[r2SCAN] CuNi (No. 51): magnitude of the Cu quadrupole coupling constant = 3.03 MHz, frequency of the uppermost Cu NQR line = 1.52 MHz
[r2SCAN] GaLi3Rb2S4 (No. 72): magnitude of the Ga quadrupole coupling constant = 4.51 MHz, frequency of the uppermost Ga NQR line = 2.28 MHz, EFG Vzz (S) = 9.20 ×10²¹ V/m², quadrupole asymmetry parameter for sulfur = 0.08, magnitude of the S quadrupole coupling constant = 15.4 MHz, frequency of the uppermost S NQR line = 7.73 MHz
[r2SCAN+rVV10] C9H11AlO2S (P-1): magnitude of the S quadrupole coupling constant = 34.6 MHz, frequency of the uppermost S NQR line = 19.6 MHz
[r2SCAN+U] NiCoP4O12 (C2/c): magnitude of the Co quadrupole coupling constant = 90.4 MHz, frequency of the uppermost Co NQR line = 19.1 MHz